ZrNb2N (P4/nmm); LAK; density of electronic states g(E) within roughly 0.4 eV on either side of the Fermi level: 0.763 states/eV per atom